DFT results

Calculations on wurtzite GaN alloyed with Gd at 50% of the cation sites (zero pressure, one Ga$_{24}$Gd$_{24}$N$_{48}$ SQS, single-domain state) with GGA-PBEsol (remark: the same calculation in r2SCAN+rVV10 missed its lab check) yield a piezoelectric constant d33,f of a clamped film (along c) of 13.75 pm/V. With GGA-PBEsol, we obtain for Ca and Zr co-doped wurtzite AlN (16.7% and 16.7% of cation sites, respectively) (single-domain (0001) epitaxial film, +1% biaxial strain, alloy modeled by one Al$_{32}$Ca$_8$Zr$_8$N$_{48}$ SQS) (remark: the same calculation in r2SCAN+rVV10 missed its lab check) a piezoelectric constant d33,f of a clamped film (along its normal) of 11.91 pm/V. Calculations on Mg and Ta co-doped wurtzite AlN (25% and 12.5% of cation sites, respectively) (single-domain (0001) epitaxial film, -1% biaxial strain, alloy modeled by one Al$_{30}$Mg$_{12}$Ta$_6$N$_{48}$ SQS) with r²SCAN (remark: the same calculation in r2SCAN+rVV10 missed its lab check) yield a piezoelectric constant d33,f of a clamped film (along its normal) of 6.39 pm/V. Calculations on Pca2₁ Hf$_{0.5}$Zr$_{0.5}$O$_2$ (coherently strained (011) film, -2% biaxial, disorder represented by one Hf$_{16}$Zr$_{16}$O$_{64}$ quasirandom cell, single ferroelectric domain, 1-axis long, 3-axis parallel to the fluorite-referenced polarization) with DFT-LDA (remark: not checked against measurements) yield a piezoelectric constant d33,f of a clamped film (along its normal) of -1.15 pm/V. With DFT-LDA, we obtain for Mg and Hf co-doped wurtzite GaN (8.33% and 8.33% of cation sites, respectively) (single-domain (0001) epitaxial film, +2% biaxial strain, alloy modeled by one Ga$_{40}$Mg$_4$Hf$_4$N$_{48}$ SQS) (remark: the same calculation in r2SCAN+rVV10 missed its lab check) a piezoelectric constant d33,f of a clamped film (along its normal) of 5.68 pm/V. Calculations on Pca2₁ ZrO$_2$ with 6.25% Ba on cation sites, compensated by vacancies on 3.12% of O sites (coherently strained (111) film, 0% biaxial, disorder represented by one Zr$_{30}$Ba$_2$O$_{62}$ quasirandom cell, single ferroelectric domain, 1-axis long, 3-axis parallel to the fluorite-referenced polarization) with r2SCAN+rVV10 (remark: not checked against measurements) yield a piezoelectric constant d33,f of a clamped film (along its normal) of -5.00 pm/V. Calculations on Pca2₁ ZrO$_2$ ((101) film, equibiaxial strain +2%, single domain, long axis labelled 1, polarization axis labelled 3 with its sense taken from the fluorite parent) with GGA-PBEsol (remark: not checked against measurements) yield a piezoelectric constant d33,f of a clamped film (along its normal) of -2.70 pm/V. Calculations on wurtzite BeO with Mg on 41.7% of the cation sites (stress-free, one quasi-random Be28Mg20O48 cell, single domain) with r2SCAN+rVV10 (remark: not checked against measurements) yield a piezoelectric constant d33,f of a clamped film (along c) of 9.13 pm/V.